the reaction CH3NHCH2* → CH3NHCH* + H* on W(110) by r2SCAN+rVV10//rev-vdW-DF2 (remark: not checked against measurements) → reaction energy with each species adsorbed separately -0.56 eV
elementary step *TiHN → *TiN + *H over N/Ti-terminated TiN(100) by r2SCAN+rVV10//rev-vdW-DF2 (remark: this method puts whole depositions too far uphill) → reaction energy with each species adsorbed separately 1.02 eV
OH-terminated amorphous HfO2 (6.7 OH nm⁻²), reaction O-H* + Hf(NMe2)4 → O-Hf(NMe2)3* + HNMe2 (Hf(NMe2)4 = tetrakis(dimethylamido)hafnium) at a full inhibitor layer of pyrrole (bound by pyrrole + OH* → C4H4N* + H2O; 3.3 per nm²), less one molecule per cell,, 1.19 nm² cell by ωB97M-V//r2SCAN+rVV10 (remark: not checked against measurements; one patch of a glass that a learned potential made) → reaction energy before product desorption, relative to the separated reactants -2.79 eV, overall energy change of reaction from isolated reactants to isolated products -1.15 eV
reaction CoCp2* + H* → Co(Cp)* + CpH* on Co/Si-terminated CoSi(100) by optB88-vdW//rev-vdW-DF2 (remark: this method puts whole depositions too far uphill) → reaction energy with each species adsorbed separately -1.97 eV
splitting of surface-bound SiH3F into surface-bound SiH2F and one hydrogen adatom on the silicon/titanium-terminated (131) face of C54 TiSi2 (a-axis shortest, c-axis longest) by optB88-vdW//rev-vdW-DF2 (remark: not checked against measurements) → reaction energy with each species adsorbed separately -0.46 eV
a-SiCN:H with 39 at.% H (modeled as Si36N22C28H54), reaction Si-C + NH3 → Si-NH2 + H-C of one molecule with one Si-C bond, at one 1.92 Å bond picked for a low transition state, with the attacked Si bonded to 2 N and 2 C, and the leaving C to 1 H and 3 Si at angles of 93°, 102° and 146° to the bond by PBE0-D3(BJ) on r2SCAN+rVV10 geometries (remark: the same calculation in r2SCAN+rVV10 missed its lab check on reaction energies; the glass is a bond-switching model) → reaction energy relative to the gas-phase molecule and the pristine glass (negative = exothermic) -0.63 eV
dehydrated amorphous SiO2 with 1.4 free OH groups per nm² and strained, exposed Si atoms, reaction SiHCl3 → SiHCl2* + Cl* (opening one of the surface's Si-O bonds), 1.45 nm² cell by optB88-vdW//r2SCAN+rVV10 (remark: not checked against measurements; one patch of a glass that a learned potential made; the slab has a lower form) → ΔE_r for forming the adsorbed products from the non-interacting reactants, with the surface annealed -1.47 eV
C–H bond cleavage in EtCpH* to give (EtCp)* and H* over Ru(10-15), EtCpH: 1-ethylcyclopentadiene by rev-vdW-DF2 (remark: not checked against measurements) → reaction energy with each species adsorbed separately -0.40 eV
reaction MoCp2* + O* → Mo(cyclo[CCHCHCHCH])(Cp)* + OH* on Mo(111) by RPBE//rev-vdW-DF2 (remark: this method puts whole depositions too far uphill) → reaction energy with each species adsorbed separately 0.19 eV
reaction Ru(EtCp)* → Ru(cyclo[C(CHCH3)CHCHCHCH])* + H* on Ru/Si-terminated CsCl-type RuSi(110) by rev-vdW-DF2 (remark: this method puts whole depositions too far uphill) → reaction energy with each species adsorbed separately 0.49 eV
the reaction CH3CHCH* → CH3CCH* + H* on Al/Co-terminated CoAl(110) by RPBE//rev-vdW-DF2 (remark: not checked against measurements) → reaction energy with each species adsorbed separately -0.61 eV
the reaction Ti(cyclo[CCHCHCHCH])* → Ti* + cyclo[CCHCHCHCH]* on Al-terminated Al3Ti(110) by optB88-vdW//rev-vdW-DF2 (remark: this method puts whole depositions too far uphill) → reaction energy with each species adsorbed separately 1.81 eV
the reaction CH2CHC(O)CHCCC* + O* → CH2CC(O)CHCCC* + OH* on Ir(211) by optB88-vdW//rev-vdW-DF2 (remark: not checked against measurements) → reaction energy with each species adsorbed separately 0.37 eV
reaction TiCpCl* → Ti(Cp)* + Cl* on Si-terminated TiSi(210) (axes b < c < a) by r2SCAN+rVV10//rev-vdW-DF2 (remark: this method puts whole depositions too far uphill) → reaction energy with each species adsorbed separately 0.90 eV
OH-terminated amorphous Al2O3 (7.2 OH nm⁻²), reaction O-H* + SiH3Me → O-SiH2Me* + H2 (SiH3Me = methylsilane), 1.11 nm² cell by r2SCAN+rVV10 (remark: not checked against measurements; one patch of a glass that a learned potential made; other bonds change too; the slab has a lower form) → reaction energy before product desorption, relative to the separated reactants -0.82 eV, overall energy change of reaction from isolated reactants to isolated products -0.69 eV, byproduct desorption energy, E_des 0.13 eV
scission of AlH2F* into AlH2* and F* on γ-TiAl(110) terminated by Al by optB88-vdW//rev-vdW-DF2 (remark: this method puts whole depositions too far uphill; a bond is so stretched that an adsorbate may be little more than its pieces) → reaction energy with each species adsorbed separately 0.45 eV